Simulation summary

Q: What does r2SCAN+D3(BJ) give for Al4Ga4TeSe7 (P3m1)?
A: The directionally averaged hole effective mass (harmonic mean) is 0.285 mₑ.

Task: estimate the TASK result for BiHg2Ba4AsSb2 (Pm).
Answer: directionally averaged hole effective mass (harmonic mean) 0.363 mₑ

Q: What does r2SCAN+D4 give for K3RbF4 (Cmmm) (remark: doubtful)?
A: The directionally averaged hole effective mass (harmonic mean) is 3.187 mₑ.

Q: What does r2SCAN give for the lutetium aluminum gallium nitride Lu2AlGaN4 (C2/m)?
A: The directionally averaged hole effective mass (harmonic mean) is 0.474 mₑ.

Task: estimate the r2SCAN-L result for CdZn2TeO6 (R3) (remark: doubtful).
Answer: directionally averaged hole effective mass (harmonic mean) 2.112 mₑ

Task: estimate the r2SCAN result for Li2Al2Se3Te (C2) (remark: doubtful).
Answer: directionally averaged hole effective mass (harmonic mean) 0.618 mₑ

Task: estimate the HSE06 result for the potassium lithium zirconium fluoride KLiZrF6 (P312) (remark: doubtful).
Answer: directionally averaged hole effective mass (harmonic mean) 7.581 mₑ

Task: estimate the PBEsol result for Mg4RbP2Sb (P4/mmm).
Answer: directionally averaged hole effective mass (harmonic mean) 1.033 mₑ, Hill-averaged shear modulus G_H 9.58 GPa, E_Hill 25.66 GPa, C11 75.76 GPa and C12 11.48 GPa